Calculated properties

[PBE] yttrium scandium indium nitride YScInN3 in I4mm: lowest optical phonon frequency at Γ (imaginary shown as negative) = 96.15 1/cm
[PET-OMat-S (machine-learned potential)] ordered Mo0.5W0.5Si2 in Cmmm: lowest optical phonon frequency at Γ (imaginary shown as negative) = 183.2 1/cm
[PBE] AuCuSn2 intermetallic in P-6m2: lowest optical phonon frequency at Γ (imaginary shown as negative) = 45.01 1/cm
[PBEsol] PtCuAl4 intermetallic in R-3m: lowest optical phonon frequency at Γ (imaginary shown as negative) = 93.36 1/cm
[PBE] zirconium tungsten ruthenium silicide Zr3WRu2Si3 in Amm2: lowest optical phonon frequency at Γ (imaginary shown as negative) = 121.3 1/cm
[PET-MAD-S 1.6 (machine-learned potential)] Al2B2N3P in Cm: lowest optical phonon frequency at Γ (imaginary shown as negative) = 158.1 1/cm
[PBEsol] Co2PtAl in Pmmm: lowest optical phonon frequency at Γ (imaginary shown as negative) = 142.8 1/cm
[PBEsol] CsKMnH6 in F-43m: lowest optical phonon frequency at Γ (imaginary shown as negative) = 39.26 1/cm
[PET-MAD-S 1.6 (machine-learned potential)] SnZnAsSb in R3m: lowest optical phonon frequency at Γ (imaginary shown as negative) = 42.23 1/cm
[MACE-MPA-0+D3(BJ) (machine-learned potential)] ZrSnS4 in P2/m: lowest optical phonon frequency at Γ (imaginary shown as negative) = 61.31 1/cm
[PBEsol] NbCoPb in F-43m: lowest optical phonon frequency at Γ (imaginary shown as negative) = 182.2 1/cm
[PET-OMat-S+D3(BJ) (machine-learned potential)] InGaAsBi in R3m: lowest optical phonon frequency at Γ (imaginary shown as negative) = 30.82 1/cm
[PET-OMat-S (machine-learned potential)] SrEuAsI in R3m: lowest optical phonon frequency at Γ (imaginary shown as negative) = 55.90 1/cm
[LDA] HgAg2SiTe4 in I-42m: lowest optical phonon frequency at Γ (imaginary shown as negative) = 25.13 1/cm
[EAM (force field)] Ag2CuAl2 in Immm (remark: doubtful: it relaxed to a cell whose proportions differ from the given one's by over 8%): lowest optical phonon frequency at Γ (imaginary shown as negative) = 60.89 1/cm
[SevenNet-l3i5 (machine-learned potential)] tantalum molybdenum nitride TaMoN2 in P-3m1: lowest optical phonon frequency at Γ (imaginary shown as negative) = 39.77 1/cm
[SevenNet-l3i5 (machine-learned potential)] calcium cadmium fluoride CaCdF4 in C2/m: lowest optical phonon frequency at Γ (imaginary shown as negative) = 83.21 1/cm
[PET-MAD-S 1.6 (machine-learned potential)] Zr2CSe in R-3m: lowest optical phonon frequency at Γ (imaginary shown as negative) = 157.0 1/cm
[PET-MAD-S 1.6 (machine-learned potential)] platinum germanide PtGe4 in P4/nbm: lowest optical phonon frequency at Γ (imaginary shown as negative) = 17.10 1/cm
[rigid-ion Morse (force field)] barium manganese oxide Ba2MnO3 in C2/c (remark: not the ground state): lowest optical phonon frequency at Γ (imaginary shown as negative) = 39.93 1/cm
[PBE] FeCo4 intermetallic in I4/mmm: lowest optical phonon frequency at Γ (imaginary shown as negative) = 111.6 1/cm
[MACE-MPA-0 (machine-learned potential)] Fe3CoPtNi in Amm2: lowest optical phonon frequency at Γ (imaginary shown as negative) = 119.7 1/cm
[PET-MAD-S 1.6 (machine-learned potential)] hafnium tantalum silicide HfTaSi in Pnma: lowest optical phonon frequency at Γ (imaginary shown as negative) = 90.15 1/cm
[LDA] lithium gallium aluminum oxide Li3Ga2AlO6 in C2/m: lowest optical phonon frequency at Γ (imaginary shown as negative) = 162.9 1/cm
[r²SCAN] MoB4 in Immm: lowest optical phonon frequency at Γ (imaginary shown as negative) = 304.9 1/cm
[PBE] indium gallium aluminum phosphide In2GaAl2P5 in Cm: lowest optical phonon frequency at Γ (imaginary shown as negative) = 62.20 1/cm
[SevenNet-l3i5+D3(BJ) (machine-learned potential)] barium tantalum oxide BaTa2O6 in Pbam: lowest optical phonon frequency at Γ (imaginary shown as negative) = 49.08 1/cm
[PBE] ordered W0.5Mo0.5Sb in P-6m2: lowest optical phonon frequency at Γ (imaginary shown as negative) = 137.8 1/cm
[PET-OMAD-S (machine-learned potential)] SnSiC2 in P3m1: lowest optical phonon frequency at Γ (imaginary shown as negative) = 81.24 1/cm
[PET-MAD-S 1.6 (machine-learned potential)] AgCu2Sn intermetallic in Pmmn: lowest optical phonon frequency at Γ (imaginary shown as negative) = 71.06 1/cm
[PBE] IrCoGeSi in P21: lowest optical phonon frequency at Γ (imaginary shown as negative) = 60.78 1/cm
[PET-OMAD-S (machine-learned potential)] SrCdZnAs2 in P3m1: lowest optical phonon frequency at Γ (imaginary shown as negative) = 63.13 1/cm